Calculated properties

- Rh (rhodium) (space group Fm$\bar{3}$m, No. 225), brittle cleavage along a (111) sheet of Y solutes occupying Rh lattice sites, 4.0 Y atoms/nm² (1 per 4 primitive surface cells), charge-neutral supercell, cleaved between atomic layers 2.19 Å apart: r²SCAN (remark: not checked against measurements; r2SCAN probably overstates the clean faces' magnetism) W$_{sep}$(with Y) − W$_{sep}$(pure) per Y atom for rigid cleavage -0.69 eV, maximum traction under rigid separation 29.1 GPa, relative shift of the maximum traction from the pure-crystal value -15.8 %